Simulation summary

According to PBEsol, NaAuS (Cmcm) has a static k value of 13.3. At the PBEsol level, PbB2SnO6 (R-3) shows a static k value of 15.0. At the r2SCAN+D3(BJ)-ATM level, CdHgO2 (P63/mmc) (remark: doubtful) shows a static k value of 8.4. According to r2SCAN, zircon-type ZrSiO4 (biaxially strained by +4.5% in the (110) plane) has a static k value of 15.1. Measurements on unstrained ZrSiO4 (zircon, I41/amd) find a static permittivity of 12 (293 K). According to r2SCAN, Cs2SeF2Cl4 (I4/mmm) (+1.5% [110] uniaxial strain) has a static k value of 7.1. According to r2SCAN, Cs2Li2SnO4 (C2/m) (on the lattice of Rb2Li2SnO4) has a static k value of 9.8. At the r2SCAN level, SrAl2Te4 (P4/nbm) shows a static k value of 10.4. According to PBEsol, ordered MgZn0.5Cd0.5PtO4 (Imm2) (remark: doubtful) has a static k value of 10.3. According to r2SCAN+D3(BJ)-ATM, NaCuSe (Cmcm) (external pressure of 2 GPa) has a static k value of 9.7. According to r2SCAN, LiAgGa2Te4 (I-4) has a static k value of 10.4. At the PBEsol level, Ba2NaAuO4 (P4/mmm) shows a static k value of 15.7. At the PBEsol level, Be2PN3 (Cmc21) (+0.75% uniaxial strain along [001]) shows a static k value of 9.0.